Calculated properties

ferroelectric o-phase (Pca21) Hf0.5Zr0.5O2 (001) layer between two grounded O-terminated IrO2 (100) contacts, 8 cation planes thick, ordered alloy, rutile IrO2 strained to fit the film, abrupt single-domain model, polarization counted from cubic fluorite, with 1/2 O removed for each outermost cation at its top interface, polarized toward the top interface by r2SCAN+rVV10 (remark: not checked against measurements; an electrode reconstructed; the film became distorted at an interface; the reference film became distorted at an interface; includes any change in the interface's reconstruction) => uncorrected reaction energy for oxygen loss from the stoichiometric interface, referred to O2 at 0 K 3.10 eV per O removed
ferroelectric o-phase (Pca21) Hf0.5Zr0.5O2 (001) layer between two grounded N-terminated TiN (111) contacts, 8 cation planes thick, ordered alloy, rock-salt TiN strained to fit the film, abrupt single-domain model, polarization counted from cubic fluorite, with 1/2 O removed for each outermost cation at its top interface, polarized toward the top interface by LDA on r2SCAN+rVV10 geometries (remark: not checked against measurements; an electrode reconstructed; an electrode reconstructed in the reference capacitor; includes any change in the interface's reconstruction) => uncorrected reaction energy for oxygen loss from the stoichiometric interface, referred to O2 at 0 K 2.25 eV per O removed
MFM capacitor at 0 V (ferroelectric: Pca21 Hf0.5Zr0.5O2 (001), both electrodes: Si-terminated CoSi2 (001)), 8 cation planes thick, ordered alloy, fluorite-type CoSi2 strained to fit the film, abrupt single-domain model, polarization counted from cubic fluorite, with 1/2 O removed for each outermost cation at its top interface, polarized away from the top interface by RPBE on r2SCAN+rVV10 geometries (remark: not checked against measurements; the electrode is strained by up to 5.1%; includes any change in the interface's reconstruction) => uncorrected reaction energy for oxygen loss from the stoichiometric interface, referred to O2 at 0 K 3.73 eV per O removed
polar o-phase (Pca21) Hf0.5Zr0.5O2 (111) layer between two grounded Rh (111) contacts, 6 cation planes thick, ordered alloy, fcc Rh strained to fit the film, abrupt single-domain model, polarization counted from cubic fluorite, with 1 O removed for each outermost cation at its top interface, polarized toward the top interface by PBEsol on r2SCAN+rVV10 geometries (remark: not checked against measurements; includes any change in the interface's reconstruction) => uncorrected reaction energy for oxygen loss from the stoichiometric interface, referred to O2 at 0 K 3.64 eV per O removed